Simulation summary

Within HSE06, a Pd4Te(110) slab (P-421c, No. 114) (7.6 Å thin film) is found to have a computed bandgap of 0.00 eV.
Within optB88-vdW, the (10-10) surface of K5LiSb2 (R-3m) (5.1 Å film) is found to have a computed bandgap of 0.36 eV.
Within HSE03, ordered Hf0.5Ti1.5Ga (Pmc21, No. 26) is found to have a computed bandgap of 0.00 eV.
Within HSE06, a GeIn2STe2(110) slab (I4mm, No. 107) (8.9 Å thin film) is found to have a computed bandgap of 0.00 eV.
Within HSE06, a (110) slab of AgCu3 (thickness ≈ 8 Å, indexed as {100} in the underlying cubic cell, In substituted for the outermost Ag) is found to have a computed bandgap of 0.00 eV.
a Nb2O8TiW(010) slab (Cmmm, No. 65) (6.9 Å thin film) was studied in HSE06, where its computed bandgap equals 0.00 eV.
LaBiO2I2 (P4mm) was studied in HSE06+D3, where its computed bandgap equals 2.37 eV.
Within r2SCAN+rVV10, GaZr2 (P63/mmc, No. 194) is found to have a computed bandgap of 0.00 eV. As measured, GaZr2 (C16, I4/mcm) has a band gap of 0 eV (a metal, no gap).